[r²SCAN] Ag4Zn2SnSiO8 in P1: conduction-band effective mass = 0.26 m₀
[LDA (VWN)] MgBrAt in C2/m, 2D slab, 1-layer: conduction-band effective mass = 0.24 m₀
[r²SCAN] NaAlSe2 in C2/m: conduction-band effective mass = 0.30 m₀
[HISS] In2SeS in P63mc, sheet, 4 layers: conduction-band effective mass = 0.19 m₀